{"compound": "tetragonal NiPtFe₆", "space_group": "P4/mmm", "method": "LDA", "net magnetization [μ_B/atom]": 2.04}
{"compound": "monoclinic bismuth antimonide", "space_group": "P2₁/m", "system": "-2% uniaxial strain along [001]", "method": "PBE+D3", "volume [Å3/atom]": 33.1}
{"compound": "BiSbTe₃", "system": "2D sheet", "method": "PBE", "ionization potential [eV]": 5.19}
{"compound": "tetragonal lead titanium oxide", "space_group": "P4mm", "system": "-1% biaxial strain in the (001) plane", "method": "PBE0", "calculated bandgap [eV]": 3.95}